Computed values

compound & system & functional & remark & ground-state partial charge on Ta from Bader analysis [e] & Bader charge on Ta in the core-hole state, including the charge of the hole [e] \\
\hline
bare Ta(110) slab & surface Ta atom (bonded to H and 10 Ta, and to Si of the adsorbate; 0.1 Å above the adsorbate-free surface's top heavy atom; one of 2 alike) beside the adsorbed product of the step SiH2Cl2 → SiH2Cl* + Cl*, 0.81 nm⁻² coverage & r2SCAN on r2SCAN+rVV10 geometries & the product may have lower forms & 0.20 & -0.56 \\